Pt5Au (P4/mmm)
functional: HSE06
ΔEf: 0.02 eV per atom

Ca3WO6 (tricalcium tungstate) (P21/c), +1% isotropic strain within the (100) plane
functional: SevenNet-0 (machine-learned potential)
strain energy per atom: 1.679 meV per atom
mean in-plane normal stress in the tension-positive convention: 2.003 GPa

BaAuO2 (Cmmm)
functional: MS2
remark: doubtful: it includes the strain energy of another functional's geometry
ΔEf: -1.47 eV per atom

Ni4Si (P4/nmm)
functional: GAM
theoretical electronic band gap: 0.00 eV

Na2SrSe2 (P-3m1)
functional: r2SCAN
harmonic mean of the directional hole effective masses: 0.759 m_e
modulus of rigidity (Hill average): 20.73 GPa
Hill-averaged Young's modulus: 51.74 GPa
elastic stiffness c11: 61.58 GPa
elastic stiffness c12: 21.57 GPa

HfVCr2N2 (Amm2)
functional: r2SCAN
remark: doubtful
ΔEf: -0.76 eV per atom

Ta2Co3NiSi6 (R3m)
functional: LAK
density of states within about 0.4 eV of the Fermi energy: 0.312 states/eV per atom

Mg2HgSe2Te (Cm)
functional: PBEsol
cell volume per atom: 29.2 Å^3/atom

CdIr2Ga2 (P4/mbm), at the lattice parameters of MgIr2Ga2
functional: PBEsol
theoretical electronic band gap: 0.00 eV

ZrTaSi (I4/mmm)
functional: r2SCAN
density of states within about 0.2 eV of the Fermi energy: 0.457 states/eV per atom

HfTiSSe3 (Pm)
functional: r2SCAN+rVV10
remark: doubtful: the gap is so narrow that the bands may be crossed or inverted
theoretical electronic band gap: 0.11 eV

BaNdPt4 (F-43m)
functional: optPBE-vdW
cell volume per atom: 21.0 Å^3/atom

VTaSi (I4/mmm)
functional: PBEsol+DMFT
highest long-lived on-site d-electron moment in the paramagnetic (PM) phase: 0.628 μ_B
largest instantaneous d-shell magnetic moment: 2.025 μ_B
mass enhancement factor: 1.501

Mg2Pt9Au (P4/mmm)
functional: PET-OMat-S (machine-learned potential)
frequency of the lowest Γ-point optical mode (negative values denote imaginary frequencies): 48.77 cm-1

RuNi7Si8 (Cm)
functional: r2SCAN
ρ: 6.285 g/cm³
nearest-neighbor distance averaged over all atoms: 2.291 Å
a-axis lattice constant: 11.66 Å
unit-cell parameter b: 6.313 Å
lattice parameter c: 5.289 Å
interaxial angle β in the conventional cell: 90.13 degrees

Mg2ZnSnO4 (C2/m)
functional: r2SCAN
ρ: 5.330 g/cm³
nearest-neighbor distance averaged over all atoms: 2.097 Å
a-axis lattice constant: 10.39 Å
unit-cell parameter b: 3.046 Å
lattice parameter c: 5.929 Å
interaxial angle β in the conventional cell: 99.80 degrees